[r2SCAN-D4//ωB97X-D3(BJ)] gas-phase electron-impact dissociative ionization ReO(NH₂) + e⁻ → NH₂⁺ + ReO + 2e⁻ (remark: not checked against measurements; a ground state's spin is unsure; lacks the spin-orbit correction): 0 K thermochemical limit for the reaction = 15.39 eV
[LAK on r2SCAN geometries] amorphous phase of In-Ga-Zn-O with 1:1:2 cation stoichiometry, O atom (bonded to 1 Ga and 2 Zn; 2.68 Å from the defect) at an O vacancy holding one H (charge -1; as H on metal; the missing O was bonded to 1 In, 1 Ga and 2 Zn; nearest metals Zn at 2.0 Å, Ga at 2.0 Å, In at 2.1 Å, Zn at 2.3 Å and Zn at 3.4 Å) (remark: such values missed their lab check; a learned potential made the glass; it may ionize in a larger cell; metals trap two of the electrons, and in HSE06 such forms are almost never as stable as charge +1): oxygen-17 quadrupolar coupling C_Q = 3.59 MHz
[r2SCAN with spin–orbit coupling + Boltzmann transport with a constant relaxation time] Sc₂Au₂Sn (P4/mbm, #127), after r2SCAN structural relaxation (remark: the same calculation in r2SCAN missed its lab check on Hall coefficients for a constant mean free path; so anisotropic that a polycrystal's value can lie far from the mean): low-field Hall coefficient R0 for H ∥ a at T = 295 K = -1.38 ×10⁻¹⁰ m³/C, ordinary Hall coefficient R0 in the low-field limit (T = 295 K, H ∥ c, negative for electrons) = 5.78 ×10⁻¹⁰ m³/C, directional mean of the ordinary Hall coefficient for ωcτ ≪ 1 at 295 K (RH < 0 for electrons) = 1.00 ×10⁻¹⁰ m³/C
[transition-state theory on r2SCAN+rVV10] amorphous SiC:H dielectric whose H atomic fraction is 42% (represented by Si₄₀C₄₄H₆₀), reaction Si-H + H2 → Si-H + H2 of one molecule with one Si-H bond, single site chosen for low TS energy, bond length: 1.49 Å, attacked Si coordination: 1 H + 3 C, leaving H coordination: 1 Si (remark: not checked against measurements; the glass is a bond-switching model; other bonds change too; may be several orders of magnitude too high; no tunnelling or back reaction): common logarithm of the rate constant in s⁻¹ at T = 25 °C, given a molecule neighboring the bond = -26.4, log10(r/s⁻¹) for the per-bond rate r at 25 °C and an equilibrium gas pressure of 1 bar = -32.0
[HSE06] monoclinic ZrO2 (P21/c), Cr on Zr's site (remark: less sure for a partly filled d or f shell; the host's gap may be too narrow; this method missed its lab check): (2+/1+) level relative to the valence band maximum = 0.50 eV, (2+/1+) level's depth below the conduction band minimum = 4.77 eV, (1+/0) level relative to the valence band maximum = 0.95 eV, (1+/0) level's depth below the conduction band minimum = 4.32 eV, (0/1-) level relative to the valence band maximum = 1.53 eV, (0/1-) level's depth below the conduction band minimum = 3.73 eV
[ωB97M-V/C-PCM//B3LYP-D4] Ge(OH)₃-NHGe(OH)₃ + HF reaction in water (Ge–N cleavage, cluster model of an oxidized Ge nitride surface), 3 additional explicit waters, etchant concentration 1 mol/L, associative mechanism, alternative to the lowest-energy path located (remark: this method missed its lab check): Gibbs energy of activation at 25 °C taken as the largest increase from the reactants or any preceding minimum = 43.0 kJ/mol
[r²SCAN] amorphous oxide of In and Zn in the atomic ratio 1:1, O atom (bonded to 2 In and 2 Zn; 3.85 Å from the defect) at an O vacancy (charge +2; the missing O was bonded to 3 In and 2 Zn; nearest metals In at 2.0 Å, In at 2.4 Å, Zn at 2.5 Å, Zn at 2.7 Å and In at 2.7 Å) (remark: not checked against measurements; a learned potential made the glass; without the cell's charged background, about 0.2 eV higher per unit of positive charge; with the core hole its sign may differ): O 1s binding energy shift in the initial-state approximation, relative to the O mean in the pristine film = 0.10 eV, initial-state ΔBE(O 1s) vs. the same atom without the defect = 0.01 eV
[optB88-vdW//rev-vdW-DF2] dissociation of adsorbed CH₃NH into CH₂NH* and H* on Si-terminated TaSi₂(101̄2) (remark: the same calculation in rev-vdW-DF2 missed its lab check): forward barrier Ea,fwd, referenced to the adsorbed reactant = 1.67 eV
[RPBE//r2SCAN+rVV10] LaF3(0001), reaction La* + F* + H2(g) → LaH* + HF(g) at a top La atom (originally bonded to 9 F), 1.33 nm² cell (remark: not checked against measurements): energy change on ligand uptake = 1.81 eV
[r²SCAN] polar Pca2₁ ZrO₂ containing Sr on 3.12% of cation sites together with compensating O-site vacancies on 1.56% of O sites, -1% biaxially strained (111) film, disorder represented by a single Zr₃₁SrO₆₃ SQS, concerted polarization flip via Pbcm as the oxygens pass between cations from one side of their plane to the other (remark: the same calculation in r2SCAN+rVV10 missed its lab check; real films switch at far lower fields): forward intrinsic coercive field (maximum-slope estimate from the switching path) = 15.5 MV/cm, homogeneous-switching coercive field from the path's steepest slope, backward = 15.2 MV/cm
[HISS] substitutional N at the O site in amorphous InGaZnO₄, original O-site coordination: Ga, Zn and In at 1.81, 2.00 and 2.10 Å, respectively (remark: a learned potential made the glass; not checked against measurements, and a related check on crystals missed; a single hole may be bound too weakly; one site in one model): correlation energy U = 0.02 eV
[harmonic transition-state theory on rev-vdW-DF2] the reaction AlH3F* + TiF3* → TiHF3* + AlH2F* on Al-terminated γ-TiAl(110) (remark: this method missed its lab check on barriers; a bond is so stretched that an adsorbate may be little more than its pieces; the barrier may be far too high, as the path may not begin at the reactant's lowest pose; the path may not begin at the reactant's pose): log10(kf/s⁻¹) at 200 °C, per site at unit coverages = 5.7, log10(kf/s⁻¹) at 300 °C, per site at unit coverages = 6.9, log10(kf/s⁻¹) at 400 °C, per site at unit coverages = 7.7, log10 of the backward rate constant in site⁻¹ s⁻¹ at 300 °C and unit coverages = 5.0
[optB88-vdW//r2SCAN+rVV10] Ru (0001), bare, reaction Hf(NMe2)4 → Hf(NMe2)3* + NMe2* (Hf(NMe2)4 = tetrakis(dimethylamido)hafnium) at a full inhibitor layer of chlorotrimethylsilane (bound by SiMe3Cl → SiC3H8Cl* + ½ H2; 1.9 per nm²), A = 1.57 nm² per cell (remark: not checked against measurements; an unconfirmed saddle; other bonds change too; the inhibitors move aside, over an unknown barrier): transition-state energy referenced to the reactants at infinite separation = -1.15 eV, transition-state energy difference between the inhibited and uninhibited surfaces (inhibited − uninhibited, each at its best site) = 1.41 eV
[transition-state theory on r2SCAN+rVV10] NH₂/NH-terminated amorphous Si₃N₄ (4.3 NH₂/nm², 4.3 NH/nm²), HfCl4 adsorbed on a full inhibitor layer of methanesulfonic acid (bound by MeSO3H + NH2* → CH3SO3* + NH3; 3.4 per nm²), A = 1.16 nm² per cell (remark: not checked against measurements; one patch of a glass that a learned potential made; the slab has a lower form; with estimated vibrations): Ea(molecular desorption, 250 °C) in the Arrhenius rate law = 1.44 eV, log10 of the pre-exponential factor for molecular desorption in s⁻¹ at 250 °C = 17.7, decadic logarithm of the molecular desorption rate constant in s⁻¹ at 150 °C = 0.6, decadic logarithm of the molecular desorption rate constant in s⁻¹ at 250 °C = 3.9, decadic logarithm of the molecular desorption rate constant in s⁻¹ at 350 °C = 6.1
[r2SCAN + transition-state theory with a kT/h prefactor] Si dangling-bond defect of the N_2O≡Si type near the interface of Si₂N₂O on Si(001), 3.5 Å into the amorphous Si2N2O from interface 1, total charge 0, reaction: Si• + HCl → Si-Cl + H (remark: one path at one site in one model; an end point may not be fully relaxed; more than one step, with one saddle converged; the products have a lower arrangement; not checked against measurements): decadic logarithm of the ZPVE-corrected rate constant of the reverse reaction in s⁻¹ at 125 °C = 10.8, decadic logarithm of the ZPVE-corrected rate constant of the reverse reaction in s⁻¹ at 400 °C = 11.9
[HSE06] Cu-for-Sn substitution in a freestanding 1T-phase SnS₂ monolayer (remark: such sites, shapes and spins missed their lab check): net atomic charge of Cu from Bader analysis, charge state -2 = 0.81 e
[harmonic transition-state theory on rev-vdW-DF2] CH₃CHCH₂(ads) → CH₂CHCH₂(ads) + H(ads) on Al-terminated θ-phase CuAl₂(001) (remark: this method missed its lab check on barriers): log10(k1/s⁻¹), forward step, T = 200 °C = 0.7, log10(k1/s⁻¹), forward step, T = 300 °C = 2.9, log10(k1/s⁻¹), forward step, T = 400 °C = 4.4, log10 of the backward rate constant in site⁻¹ s⁻¹ at 300 °C and unit coverages = 4.4, log10 of the reactive sticking probability at 300 °C = -5.4
[HSE06-D3(BJ)//r2SCAN+rVV10] clean Si(001)-2×1, reaction SiH2Cl2(g) → SiHCl2* + H* (dissociative adsorption) at facing atoms of two dimer rows (bare Si and bare Si), 2.36 nm² cell (remark: not checked against measurements; a state with two lone dangling bonds may have a lower, spin-polarized form): overall reaction energy, from the separated reactants to the product = -2.25 eV
[rev-vdW-DF2] N₂H₄* → NH₂NH* + H* on Rh(111) precovered with 4.0 Cl/nm², in-plane cell area 1.01 nm²: TS N···H distance (bond cleavage) = 1.54 Å, abs(ν_imag) at the TS, rigid slab = 955 cm⁻¹, total net Bader charge of the adsorbed species in the TS geometry = 0.05 e, ZPE correction to the forward barrier = -0.25 eV
[HSE06] monoclinic gallium sesquioxide, Mn on the Ga site (Mn_Ga), charge +1, spin 3/2, on the Ga site with 6 O at a mean 2.00 Å, about Cs symmetry, nucleus: O with 3 Ga at 1.89 to 2.13 Å and 1 Mn at 1.92 Å, 1.92 Å from the atom with the most spin (remark: the sign means little, as η is near 1): ¹⁷O quadrupole coupling constant = 2.92 MHz, EFG asymmetry parameter η = 0.98
[r2SCAN+rVV10] amorphous SiO2 with 4.1 OH per nm², reaction O-[C4H12NSi]* + Ru(EtCp)(NC4H4) → O-Ru(NC4H4)* + [C4H12NSi]EtCp (Ru(EtCp)(NC4H4) = (ethylcyclopentadienyl)(pyrrolyl)ruthenium) at a full inhibitor layer of bis(dimethylamino)dimethylsilane (bound by SiMe2(NMe2)2 + H* → SiC4H12N* + C2H7N; 2.1 per nm²), 1.45 nm² cell (remark: not checked against measurements; a higher saddle may lie on the way; from a constrained structure, not a true saddle; one patch of a glass that a learned potential made; the slab has a lower form): transition-state energy referenced to the reactants at infinite separation = 3.02 eV, Ea from the adsorbed state = 3.70 eV
[LAK] extra F atom at an interstitial site in an Pt(111)/a-HfO₂/Pt(111) sandwich, 1.9 angstrom from the electrode's outer atomic plane at interface no. 1, 9.9×10¹³ per square centimetre (remark: one site in one model; only metastable here; run without spin): number of electrons transferred from the defect to the electrode (Bader) = -0.52, QTAIM atomic charge of F = -0.80 e
[r2SCAN-D4//ωB97X-D3(BJ)] gaseous GaH3(C2H4), name: (ethylene)trihydridogallium (remark: not checked against measurements): IP_vert = 10.13 eV, adiabatic IE with rearrangement upon ionization = 7.78 eV, AEA = 0.73 eV, anion VDE = 1.97 eV
[PBE0-D3(BJ)] the gas-phase reaction BH2(OiPr) → BH2(OH) + propene: absolute value of the TS imaginary frequency = 1408 cm⁻¹, C···H separation in the TS structure for the bond undergoing scission = 1.285 Å, O···C separation in the TS structure for the bond undergoing scission = 2.139 Å, d(O-H) of the forming bond in the transition state = 1.373 Å
[LAK on r2SCAN geometries] amorphous oxide of In and Ga in the atomic ratio 1:2, Ga atom (neighbours O at 1.91, 1.92, 1.94, 1.95 and 1.99 Å; nearest metal Ga at 2.92 Å; 2.41 Å from the defect) at interstitial H (charge +1; as a hydroxyl; nearest metals Ga at 2.4 Å, Ga at 2.4 Å, Ga at 2.7 Å, Ga at 2.8 Å and Ga at 3.0 Å) (remark: such values missed their lab check; a learned potential made the glass; includes a lasting rearrangement of the glass): quadrupole interaction constant C_Q of the ⁷¹Ga nucleus = 20.0 MHz, EFG asymmetry parameter η = 0.25
[a collision-limit estimate on PBE0-D3(BJ)] the gas-phase reaction SMe2 → SMe + Me (remark: not checked against measurements): upper bound on log10(k∞/s⁻¹) at 200 °C = -14.8, upper bound on log10(k∞/s⁻¹) at 300 °C = -9.1, upper bound on log10(k∞/s⁻¹) at 400 °C = -5.0
[r2SCAN-D4/SMD//B3LYP-D4] bond-breaking attack of water aided by F⁻ on the Si–Si bond of the Si model cluster Si(SiH₃)(OH)₂-SiH₃ in aqueous solution, associative pathway, 3 additional explicit waters, etchant concentration 1 mol/L (remark: this method missed its lab check): Gibbs free energy of association of the separated reactants into the reactant complex at 25 °C = 2.2 kJ/mol, ΔG at 25 °C from the separated reactants to the first transition state (Si–O bond formation with hydrogen transfer) = 68.0 kJ/mol, ΔG(INT1, adduct) at 25 °C relative to separated reactants = 58.8 kJ/mol, G_rel of the second TS (Si–Si bond rupture, 25 °C, zero at the isolated reactants) = 63.8 kJ/mol, Gibbs free energy of the second intermediate (bond cleaved, new group on the central atom) relative to the separated reactants at 25 °C = 30.4 kJ/mol, free energy at 25 °C of the third activated complex (2 hydrogen transfers) with the separated reactants taken as zero = 23.3 kJ/mol
[harmonic transition-state theory on r2SCAN+rVV10//rev-vdW-DF2] the reaction HMe-amd* → Me-amd* + H* on Si-terminated MnP-type RhSi(011) (axes b < a < c), HMe-amd: N,N'-dimethylacetamidine, Me-amd: N,N'-dimethylacetamidinate (remark: the same calculation in rev-vdW-DF2 missed its lab check on barriers): log10(k1/s⁻¹), forward step, T = 200 °C = 5.8, log10(k1/s⁻¹), forward step, T = 300 °C = 6.9, log10(k1/s⁻¹), forward step, T = 400 °C = 7.7, log10 of the backward rate constant in site⁻¹ s⁻¹ at 300 °C and unit coverages = 5.5, log10 of the reactive sticking probability at 300 °C = 0.0
[r2SCAN+rVV10] Ir(111), with a quarter layer of O in fcc hollows (2×2), surface Ir atom (bonded to 9 Ir, and to N of the adsorbate; 1.2 Å below the adsorbate-free surface's top heavy atom) beside intact adsorbed N2O, coverage 0.98 per nm² (remark: at best metastable, as a reacted form is lower): min. Ir-Ir bond distance = 2.73 Å, upper end of the Ir–Ir bond-length range = 2.75 Å, Ir–N bond length to the adsorbate = 2.00 Å
[r²SCAN] m-hafnium(IV) oxide, C on the O site (C_O), on O bonded to 4 Hf at 2.20 Å on average, magnetization 0 μB per cell at charge 0 and 1 μB per cell at charge -1 (remark: one charge is never the lowest (negative U); the spin is unsure; a lower electronic state was found; the host also self-traps holes; such energies were too low in their lab check): photon energy of vertical emission on hole capture at charge -1, if radiative = 0.25 eV
[G0W0@r2SCAN + r2SCAN relaxation energies] 3C-SiC (F-43m), Mo on Si's site (remark: less sure for a partly filled d or f shell; not converged with the cell's size; not checked against measurements): (2+/1+) level relative to the valence band maximum = 0.86 eV
[HSE06 on r2SCAN geometries] amorphous In-Zn oxide (In:Zn = 1:3), In atom (bonded to 6 O; 3.81 Å from the defect) at an O vacancy (charge +2; the missing O was bonded to 2 In and 2 Zn; nearest metals Zn at 1.8 Å, Zn at 2.4 Å, In at 2.6 Å, Zn at 2.6 Å and In at 2.7 Å) (remark: such values missed their lab check, which had only other elements; a learned potential made the glass): ¹¹⁵In quadrupole coupling C_Q (eQV_zz/h) = -116 MHz